Computed values

| crystal | case | method | remark | length of the H–In bond at the defect center in a supercell of 64 lattice sites with single-k-point sampling [Å] | mean S–In distance over 3 neighbors of the defect S atom in a 64-site cell with one k-point [Å] |
|---|---|---|---|---|---|
| zincblende indium phosphide | S replacing P adjacent to a H interstitial defect, charge 0, C3v symmetry | RPBE at r2SCAN's lattice | the structure may be metastable in r2SCAN | 1.906 | 2.593 |